r2SCAN meta-GGA predicts that CaZn$_{2}$Al$_{4}$ (space group Cmmm) has an absorption of a small sphere in water (400 to 700 nm) of 8.3 μm²/μm³ and an absorption of a small sphere in water (700 to 1350 nm) of 2.9 μm²/μm³.
r2SCAN+U gives K$_{2}$CoO$_{2}$ (space group P2$_{1}$/c) an elastic constant (C11) of 44.4 GPa, an elastic constant (C12) of 28.8 GPa, an elastic constant (C13) of 26.1 GPa, an elastic constant (C22) of 57.0 GPa, an elastic constant (C23) of 27.2 GPa and an elastic constant (C33) of 59.5 GPa.
r2SCAN+U predicts that MnGaNbO$_{6}$ (space group P4$_{2}$nm) has a quadrupole coupling size (Ga) of 6.91 MHz, a highest NQR line (Ga) of 3.46 MHz, a field gradient Vzz (Nb) of -4.35 ×10²¹ V/m², a field gradient's asymmetry (Nb) of 0.99, a quadrupole coupling size (Nb) of 33.6 MHz and a highest NQR line (Nb) of 5.13 MHz.
r2SCAN meta-GGA gives Sc$_{3}$CSe (space group P2$_{1}$/m) an electrons per atom (filled shells, Sc 3d) of 1.8, a band centre from the Fermi level (filled shells, Sc 3d) of -2.26 eV, an electrons per atom (filled shells, C 2p) of 3.5, a band centre from the Fermi level (filled shells, C 2p) of -2.59 eV, an electrons per atom (filled shells, Se 4p) of 4.8 and a band centre from the Fermi level (filled shells, Se 4p) of -4.74 eV.
r2SCAN+rVV10 predicts that C$_{5}$H$_{7}$BrO$_{2}$Pd (space group P$\bar{1}$) has an electron mass (at 3° from [110]) of 0.85 m_e, an electron mass (at 3° from [1−11]) of 17 m_e and an electron mass (at 30° from [1−1−1]) of 26 m_e.
r2SCAN meta-GGA predicts that Hf$_{6}$InSb$_{2}$ (space group P$\bar{6}$2m) has an absorption of a small sphere in water (400 to 700 nm) of 16 μm²/μm³ and an absorption of a small sphere in water (700 to 1350 nm) of 3.7 μm²/μm³.
HSE06 hybrid DFT predicts that K2Bi2SnSe6 (space group P-31m) has a calculated band gap of 1.3 eV.
r2SCAN meta-GGA gives CsEu(SeO4)2 (space group R-3) a nearest neighbours (Se–O) of 1.62 Å, a nearest neighbours (Eu–O) of 2.32 Å and a nearest neighbours (Cs–O) of 3.25 Å.
r2SCAN meta-GGA predicts that MgWPd$_{6}$ (space group P4/mmm) has a volume of 15 Å³ per atom.
r2SCAN + SOC gives C19H15N3 (space group P-1) a valence spin splitting of 0.00 meV, a valence spin splitting coefficient α of 0.00 eV Å, a conduction spin splitting of 0.00 meV and a conduction spin splitting coefficient α of 0.00 eV Å.
r2SCAN+rVV10 gives C15H15N3O2S (space group P-1) a volume of 10 Å³ per atom.
r2SCAN+rVV10 predicts that Na$_{3}$BaSr$_{2}$Sb$_{3}$ (space group Amm2) has a hole mass (along a) of 0.22 m_e, a hole mass (along b) of 1.2 m_e and a hole mass (along c) of 1.6 m_e.
HSE06 hybrid DFT gives HSQ (space group R$\bar{3}$) a calculated band gap of 8.1 eV.
r2SCAN meta-GGA predicts that Nb$_{3}$SeS$_{3}$ (space group P6$_{3}$/m) has a resistivity times mean free path along worst axis of 143 ×10⁻¹⁶ Ω m².
r2SCAN+rVV10 gives Bi$_{2}$SnS$_{4}$ (space group C2/m) an energy above hull of 88 meV/atom, a cohesive energy of 3.37 eV/atom, a density of 5.80 g/cm³ and a formation energy with spin-orbit coupling of -0.292 eV/atom.
r2SCAN+rVV10 predicts that Sn$_{4}$Sb$_{3}$ (space group R$\bar{3}$m) has an absorption of a small sphere in water (400 to 700 nm) of 5.5 μm²/μm³ and an absorption of a small sphere in water (700 to 1350 nm) of 1.4 μm²/μm³.
r2SCAN+rVV10 predicts that Ba2Sr4As3O2 (space group I4/mmm) (remark: metallic, and in good metals electrons carry most of the heat) has a bulk over shear modulus of 2.03, a longitudinal sound speed of 4.05 km/s, a transverse sound speed of 2.21 km/s, a mean sound speed of 2.46 km/s, a Debye temperature of 241 K and a minimum lattice thermal conductivity of 0.51 W/(m K).
r2SCAN meta-GGA gives SrSc$_{4}$Pt$_{5}$ (space group P4/mmm) a unscreened plasma energy of free electrons of 5.39 eV, a least unscreened plasma energy over polarisations of 2.65 eV, a lowest plasmon of 11.74 eV, a plasmonic quality −ε1/ε2 at 633 nm of 0.97, a sunlight absorbed by an opaque piece of 35 % and a daylight through a 10 nm film of 46 %.
r2SCAN meta-GGA predicts that RhInBi (space group F$\bar{4}$3m) has a formation energy of -0.3 eV per atom.
r2SCAN meta-GGA predicts that Ta$_{3}$CS$_{3}$ (space group P2$_{1}$/m) has a states at Fermi level with spin-orbit coupling of 0.27 per eV per atom and a cohesive energy with spin-orbit coupling of 6.59 eV/atom.
HSE06 hybrid DFT predicts that Cs$_{4}$Ca$_{3}$F$_{10}$ (space group I4/mmm) has a calculated least direct gap of 8.51 eV and a calculated band gap with spin-orbit coupling of 8.41 eV.
r2SCAN+rVV10 gives CsCdNpSe3 (space group Cmcm) an effective density of valence states at 300 K of 1.2e+20 per cm³, a distance to the next valence band of its spin of 0.00 eV and a distance to the valence top of the other spin of 1.63 eV.
r2SCAN meta-GGA predicts that InClF2 (space group P4_2/mnm) has a quadrupole coupling size (Cl) of 26.1 MHz, a highest NQR line (Cl) of 13.8 MHz, a field gradient Vzz (F) of 12.8 ×10²¹ V/m² and a field gradient's asymmetry (F) of 0.19.
r2SCAN+U shifted to the HSE06 gap predicts that SrCrVO$_{5}$ (space group C2/c) has a refractive index at 589 nm (at 10° from a) of 2.14, a refractive index at 589 nm (along b) of 2.22 and a refractive index at 589 nm (nearly perpendicular to the ab plane) of 2.29.